4H-zinc sulphide, indium substitutional on zinc (site 1 of 2), 1 in 16 by DFT (LDA) (remark: doubtful: the moment doesn't fit the electron count, so bands are partly filled on this k-mesh) => total spin moment m_s of the cell 0.609 Bohr magnetons, maximum atom-resolved spin moment 0.188 Bohr magnetons